First-principles data

1. β-Si3N4 (P63/m), interstitial H next to interstitial O, charge 0, spin 1/2, about C1 symmetry, nucleus: Si with 4 N at 1.72 to 1.74 Å, 3.04 Å from the atom with the most spin: PBEsol on HSE06 geometries (remark: this charge is never the stable one) N↑ − N↓ in the atom's Voronoi cell 0.001 electrons
2. gaseous GaMe(hfac)⁻, triplet, anion of: (hexafluoroacetylacetonato)(methyl)gallium: B2GP-PLYP-D3(BJ)//ωB97X-D3(BJ) (remark: the singlet is spin-contaminated, so the true gap is probably about twice this; a ground state's spin is unsure) triplet-to-singlet electronic energy change 0.03 eV
3. SiI4 on fluorinated α-Al2O3(0001) with 15.3 bridging F/nm², coverage 0.73 × 10¹⁴ cm⁻², molecular state: r2SCAN+rVV10 (remark: not checked against measurements) adsorption energy (negative if bound) -0.43 eV
4. gas-phase reaction Co(EtCp)2 + NH3 → Co(EtCp)(NH2) + EtCpH: r2SCAN-D4//PBE0-D3(BJ) (remark: not checked against measurements; a ground state's spin is unsure) enthalpy change of the reaction at 298 K 162.0 kJ mol⁻¹
5. NO adlayer on the Al/Rh-terminated RhAl(110) surface, slab area 1.01 × 10⁻¹⁴ cm² per cell: RPBE//rev-vdW-DF2 (remark: not checked against measurements; at best metastable in rev-vdW-DF2; lies above a mixture of thinner and denser layers in rev-vdW-DF2) ΔE_ads per adsorbate (mean, 12.9 nm^-2, negative = exothermic) -0.60 eV
6. Si(100)-(2×1) surface made up of H–Si–Si–OH dimers with all OH groups on one side of the row, band of the symmetric C-H stretch of CH3 bonded to N (3 modes per cell) at the reacting site after the step O-H* + Hf(NEtMe)4 → O-Hf(NEtMe)3* + HNEtMe, computational cell 1.2 nm² in area: r2SCAN+rVV10 (remark: the product may have lower forms) harmonic band position averaged over modes with intensities as weights 2941 1/cm, Morse-estimated fundamental ν01 2807 1/cm, harmonic frequency with H replaced by D 2110 1/cm
7. subsurface O_i in Al(111), O coverage of 2.0 atoms/nm², most favorable site 2.15 to 4.3 Å beneath the surface: rev-vdW-DF2 (remark: this method missed its lab check on pure metals) ΔE_abs of O vs. gas-phase H2O − H2 (negative = exothermic) -1.38 eV, energy referenced to oxygen adsorbed on the surface 0.67 eV
8. atomic H adsorbed on α-cristobalite SiO2(101) with 4.9 Si-CH3 per nm², adsorbate density 0.61 nm^-2: r2SCAN+rVV10 (remark: at best metastable, as a reacted form is lower in r2SCAN+rVV10) d_min(H_ads···Si_surf), nonbonded 3.19 angstrom
9. the gas-phase reaction Ti(OMe)4 + H2S → Ti(OMe)3(SH) + MeOH: transition-state theory on r2SCAN-D4//PBE0-D3(BJ) (remark: not checked against measurements; the saddle lies below the separated products; the barrier from the reactants' complex may be much higher) log10 of the pseudo-first-order rate constant in s⁻¹ at 100 Pa of co-reactant and 200 °C 0.1, log10 of the pseudo-first-order rate constant in s⁻¹ at 100 Pa of co-reactant and 300 °C 0.5, log10 of the pseudo-first-order rate constant in s⁻¹ at 100 Pa of co-reactant and 400 °C 0.8
10. isolated Cu adatom on Cu(111) with 0.25 ML of Ga substituted into the surface layer: transition-state theory on PBEsol with r2SCAN+rVV10's prefactor (remark: not checked against measurements; the added element's arrangement is assumed) adatom hop rate per path along the easy diffusion direction at 25 °C 1.4e+09 s⁻¹, adatom hop rate per path along the easy diffusion direction at 100 °C 6e+09 s⁻¹, adatom hop rate per path along the easy diffusion direction at 250 °C 3.1e+10 s⁻¹, adatom hop rate per path along the easy diffusion direction at 400 °C 7.6e+10 s⁻¹
11. step in which adsorbed CH3C(C)C(CH)CH2 and adsorbed O react to give adsorbed CH3C(C)C(C)CH2 and adsorbed OH on Ru(10-15): optB88-vdW//rev-vdW-DF2 (remark: the same calculation in rev-vdW-DF2 missed its lab check) Ea relative to separately adsorbed reactants 1.35 eV
12. ferroelectric orthorhombic ZrO2, Ni_{Zr}: G0W0 from r2SCAN + r2SCAN relaxation energies (remark: less sure for a partly filled d or f shell; the host's gap may be too narrow; not converged with the cell's size; not checked against measurements) (0/−1) level relative to the valence band maximum 1.49 eV
13. the reaction SiCl* + H* → HCl* + Si* on Si-terminated MnP-type RhSi(011) (axes b < a < c): r2SCAN+rVV10//rev-vdW-DF2 (remark: not checked against measurements) surface reaction energy ΔE, each adsorbate in its own cell 1.11 eV
14. isolated system of two neutral potassium atoms, lowest-energy state found, with respect to the isolated atoms: scalar-relativistic LDA (remark: not checked against measurements) two-body interaction energy at 3 Å separation -0.346 eV, two-body interaction energy at 3.25 Å separation -0.533 eV
15. amorphous In-Ga-Zn oxide (In:Ga:Zn = 1:3:2), O atom (neighbours Zn at 1.88 Å (which has 4 O), Zn at 1.95 Å (4 O), In at 2.12 Å (5 O)), defect-free, quenched sample 2, 1 eV broadening, energy scale calibrated to ZnO's measured peak: r2SCAN with a full core hole (remark: such values missed their lab check; a learned potential made the glass) energy of the 5th of 5 peaks in the oxygen K-edge X-ray absorption spectrum 545.2 eV
16. gas-phase reaction MnI → Mn + I: r2SCAN-D4//PBE0-D3(BJ) bond dissociation enthalpy at 298 K 269.2 kJ mol⁻¹
17. polar orthorhombic (Pca21) HfO2 with Ti on 12.5% of the cation sites, (111)-oriented film, ε = +2% (biaxial), one Hf28Ti4O64 special quasirandom structure, monodomain, x1 along the long cell axis, x3 along P referenced to fluorite: r2SCAN+rVV10 (remark: not checked against measurements) elastic constant C11 127 GPa, elastic constant C22 343 GPa, elastic constant C33 347 GPa, elastic constant C23 80 GPa, elastic constant C13 -7 GPa, elastic constant C12 22 GPa
18. amorphous indium gallium oxide with an atomic In:Ga ratio of 3:1, O atom (bonded to 3 In and 1 Ga; 3.17 Å from the defect) at interstitial H (charge +1; as a hydroxyl; nearest metals In at 2.7 Å, In at 2.8 Å, In at 2.8 Å, In at 3.0 Å and In at 3.0 Å): r²SCAN (remark: such values missed their lab check; a learned potential made the glass; includes a lasting rearrangement of the glass) ¹⁷O QCC (C_Q) 2.90 MHz, quadrupolar asymmetry parameter ηQ 0.74
19. Mg_Ga defect in a free-standing GaSe monolayer: r2SCAN+rVV10 equilibrium charge state at midgap -1 e
20. Ge(100)(2×1) with two H atoms per dimer (one on each Ge), etch step (*Ge)2(*GeH)GeH + HF(g) → (*Ge)2(*GeH)GeF + H2(g) (HF replacing H), simulation box with 1.28 nm² in-plane area: transition-state theory on r2SCAN+rVV10 (remark: this method missed its lab check on barriers) log10 of the forward rate per vacant site (s⁻¹) from the gas at a reactant partial pressure of 1 Torr and 25 °C -15.6, log10 of the forward rate per vacant site (s⁻¹) from the gas at a reactant partial pressure of 1 Torr and 250 °C -7.3, log10 of the forward rate per vacant site (s⁻¹) from the gas at a reactant partial pressure of 1 Torr and 600 °C -2.7, log₁₀ of the surface reaction rate constant k (s⁻¹) from the adsorbed state at 25 °C -10.3, log₁₀ of the surface reaction rate constant k (s⁻¹) from the adsorbed state at 250 °C -0.5
21. a shorted capacitor of polar (Pca21) HfO2 (001) between Al(111) electrodes, 8 cation planes thick, fcc Al strained to fit the film, abrupt single-domain model, polarization counted from cubic fluorite: r2SCAN+rVV10 (remark: not checked against measurements; the electrode is strained by up to 7.3%) out-of-plane polarization change ΔPz from cubic fluorite to the film-center structure at zero field 56.5 μC cm⁻², electric displacement D at the film center 56.7 μC cm⁻², strain normal to the interface at the film's mid-thickness, taking bulk with the same in-plane lattice as zero -0.1 %
22. [Zn(C2H3N3)2(H2O)4]2+ cation in aqueous media, octahedral, singlet, ligand bound by 2 ring N, protonated at ring N ×2; ligand, in any protonation state: 1,2,4-triazole: B3LYP-D4/C-PCM with no outer waters maximum harmonic vibrational wavenumber 3829 1/cm
23. one Cu atom on free-standing pristine monolayer h-BN, at 4% biaxial tension: HSE06+rVV10 on r2SCAN+rVV10 geometries (remark: the same calculation in r2SCAN+rVV10 missed its lab check) Eb at the lowest-energy site, relative to the free atom (positive = bound) 0.31 eV, saddle-point energy for passing through, measured from the free-atom limit 5.06 eV
24. clean (110) surface of molybdenum, C atom (bonded to 2 O and C, and to Mo of the surface) of intact adsorbed tBuCOOH, 0.89 nm⁻² coverage: r2SCAN ΔSCF on r2SCAN+rVV10 geometries (remark: its lab check passed, but had no case like this) EB(C 1s) (EF = 0, calibrated to one experimental line) 286.43 eV
25. reaction H2O2 + InCl2(SbH2)(H2O) → H2O + InCl2(OSbH2)(H2O) in aqueous solution, undissociated solutes at 1 mol L⁻¹ in pure water, no explicit solvent molecules: DLPNO-CCSD(T)/CBS//B3LYP-D4 plus ωB97M-V/SMD solvation (remark: checked against only a few measurements) ΔrG(25 °C) -294.3 kJ mol⁻¹
26. AlCpI adsorbed on Al-terminated Al3Ti(110): r2SCAN+rVV10//rev-vdW-DF2 (remark: the same calculation in rev-vdW-DF2 missed its lab check) formation energy referenced to solid Al and gas-phase CH4, HI and H2 3.76 eV
27. gas-phase EI fragmentation pathway RuO(OH)2 + e⁻ → [RuO(OH)]⁺ + OH + 2e⁻: ωB97M-V//ωB97X-D3(BJ) (remark: not checked against measurements; a ground state's spin is unsure) 0 K thermochemical limit for the reaction 11.65 eV
28. the gas-phase dissociation SiOClBr⁻ → SiClBr + O⁻: ωB97M-V//ωB97X-D3(BJ) (remark: not checked against measurements) energy change on dissociation at 0 K 5.73 eV
29. AlN, V_{N}, global-minimum configuration found for each charge state: r²SCAN (remark: the spin is unsure; not checked against measurements) charge-state -1 relaxation volume, Fermi level pinned to the valence band edge 1.2 Å³, V_rel (q = -1, EF = CBM) -5.5 Å³, strain derivative of the defect formation energy, dE_f/dε, for biaxial tension in the (001) plane, q = -1, EF at the VBM -73 meV/%, rate of change of the formation energy with uniaxial-stress tensile strain along [100], q = -1, Fermi energy at the valence band edge, lowest value over orientations -51 meV/%, formation energy change per unit tensile strain under [100] uniaxial stress, highest value over orientations, q = -1, EF at the valence band maximum 24 meV/%
30. bixbyite Y2O3, W_{i}: HSE minimum W–O interatomic distance in charge state 0 2.28 angstrom
31. non-crystalline MgSiO3, reaction Mg-O + H2O → Mg-OH + H-O of one molecule with one Mg-O bond, at one 3.04 Å bond picked as typical, with the attacked Mg bonded to 5 O, and the leaving O to 2 Si at angles of 77° and 149° to the bond: r2SCAN+rVV10 (remark: this method missed its lab check on reaction energies; a learned potential made the glass; other bonds change too; the search is unsure in glasses with a metal; the attacked bond doesn't fully break; counted from a lower form of the glass) G(products) − G(reactants) at 25 °C with each gas at 1 bar 1.25 eV, G(products) − G(reactants) at 400 °C with each gas at 1 bar 1.87 eV, G(products) − G(reactants) at 900 °C with each gas at 1 bar 2.66 eV
32. bare W(110), bis(cyclopentadienyl)dihydridomolybdenum adsorbed on a full inhibitor layer of acetylacetone (enol) (bound by Hacac → C5H7O2* + ½ H2; 2.7 per nm²), 1.48 nm² cell: rev-vdW-DF2//r2SCAN+rVV10 (remark: not checked against measurements) energy of molecular adsorption, with negative values meaning bound -0.48 eV